Simulation summary

Crystal, Space group, System, Theory, Remark, Formation energy for EF in the middle of the band gap [eV]
ordered GaSb₀.₅P₀.₅, "I4̄2d, tetragonal", "Sb-site O (OSb), at the allowed chemical potentials that minimize its formation energy", r²SCAN with HSE06 band edges, further charges may be stable, 2.52
ErPO₄, "I4₁/amd, tetragonal", "Li at an interstitial site (Liᵢ), at the allowed chemical potentials that minimize its formation energy", r²SCAN with HSE06 band edges, further charges may be stable, 0.89